When delta-InNi in Pm-3m, No. 221 is calculated with r2SCAN, the volume per atom is 15 Å³ per atom.
We ran r2SCAN on a neutral Zn-site vacancy (VZn) in Zn4Pt2Ca in I4/mmm, No. 139 (in the zinc-rich limit) and found that its formation energy is 0.4 eV.
We ran r²SCANh on ordered Sn0.875Si0.125O2 in R-3, No. 148 and found that its net magnetic moment μ is 0.0 μ_B/atom.
We ran r2SCAN on fluorite-type cobalt disilicide in Fm-3m, No. 225 and found that its bulk modulus K is 198 GPa. When CoSi2 (Fm-3m) is measured, the bulk modulus is 158 GPa (298 K, 660 Å film on Si(100), from fitted C11 and C12, Brillouin scattering).
We ran r2SCAN on the (101) surface of Zr4BN in Imma, No. 74 and found that its workfunction is 4.2 eV.
When the (102) surface of famatinite Cu3SbS4 is calculated with RPBE, the workfunction is 5.2 eV.
When MnP-type rhodium monoarsenide is calculated with r2SCAN, the density ρ is 9.46 g cm⁻³, the energy above the lowest-energy combination of other phases is 23 meV atom⁻¹, the energy of cohesion is 4.68 eV atom⁻¹ and the total density of states (TDOS) at E_F is 0.43 per eV per atom. In experiments on RhAs (Pnma), the density is 9.72 g/cm³ (cherepanovite).
We ran r2SCAN on Zn2CuBa in Cmcm, No. 63 and found that its density ρ is 6.07 g cm⁻³, its energy above the lowest-energy combination of other phases is -4 meV atom⁻¹, its energy of cohesion is 2.41 eV atom⁻¹ and its total density of states (TDOS) at E_F is 0.42 per eV per atom.
When the (112) surface of CuNi2B in C2/m, No. 12 (nonmagnetic calculation) is calculated with RPBE, the workfunction is 4.9 eV.
We ran r2SCAN on the (0001) surface of NdGa3 in P63/mmc and found that its workfunction is 3.6 eV.
We ran r²SCAN+U on Ir8MnNi7La16O48 in P-1, No. 2 (remark: the magnetic order is undecided) and found that its largest site-resolved magnetic moment is 3.81 μ_B, its spontaneous magnetization is 0.08 T and its energy gain of the FM state over the most stable alternative spin configuration is -17 meV per magnetic atom.
When Ca3AlAs3 in Pnma is calculated with r2SCAN, the density ρ is 3.59 g cm⁻³, the energy above the lowest-energy combination of other phases is -30 meV atom⁻¹ and the energy of cohesion is 3.90 eV atom⁻¹.